First-principles data

TmPt in Pnma by r2SCAN meta-GGA (remark: 4f moments left out) → net moment 0.00 μB per atom
trigonal Ta2TeS3 in P3m1, no. 156 by r2SCAN meta-GGA (remark: the magnetic order is undecided) → net moment 0.23 μB per atom
cubic InSc3O6 in Ia-3, no. 206 by r2SCAN meta-GGA → net moment 0.00 μB per atom
orthorhombic Sn3RuCo2 in Pmma, no. 51 by r2SCAN meta-GGA → net moment 0.00 μB per atom
orthorhombic RhNiLa2 in Amm2, no. 38 by r2SCAN meta-GGA → net moment 0.00 μB per atom
Ag2SeCl6 in R-3 by r²SCAN+D4 → net moment 0.00 μB per atom
monoclinic Pt2Ge5 in C2/c, no. 15 by r2SCAN meta-GGA → net moment 0.00 μB per atom
monoclinic Pd5Ni7 in C2/m, no. 12 by r2SCAN meta-GGA → net moment 0.62 μB per atom
Ti2Nb3Mo4 in P-3m1 by r2SCAN meta-GGA → net moment 0.00 μB per atom
β-BeO by r2SCAN meta-GGA → net moment 0.00 μB per atom
Sb17S27 in P1 by r2SCAN meta-GGA (remark: the magnetic order is undecided) → net moment 0.02 μB per atom
tetragonal GaInMgTe4 in I-4, no. 82 by HSE06 hybrid DFT → net moment 0.00 μB per atom
La3Ni3Sn in P63/m by r2SCAN meta-GGA → net moment 0.00 μB per atom
rhombohedral VTa11N12 in R32, no. 155 by r2SCAN meta-GGA → net moment 0.00 μB per atom
tetragonal Zr4Sc2N3 in P42/mnm, no. 136 by r2SCAN meta-GGA → net moment 0.00 μB per atom
CdI2-type HfSe2 by optB86b-vdW → net moment 0.00 μB per atom
monoclinic Ta2La5O12 in C2/m, no. 12 by r2SCAN meta-GGA → net moment 0.00 μB per atom
BaZnSiO4 in P63 by HSE06 hybrid DFT → net moment 0.00 μB per atom
trigonal VTa2C3 in P-3m1, no. 164 by r2SCAN meta-GGA → net moment 0.00 μB per atom
trigonal Ta2CTe2 in P3m1, no. 156 by vdW-DF-cx → net moment 0.00 μB per atom
monoclinic Ru15PbC64O64 in C2/m, no. 12 by r²SCAN+rVV10 → net moment 0.00 μB per atom
Ag16Zn8CrSn7Te8S24 in Cm by r²SCAN+rVV10 → net moment 0.00 μB per atom
rhombohedral Pd3CaP16F48 in R3m, no. 160 by r²SCAN+rVV10 (remark: the magnetic order is undecided) → net moment 0.03 μB per atom
orthorhombic Sc5Sb4Te in Immm, no. 71 by r²SCAN+rVV10 → net moment 0.00 μB per atom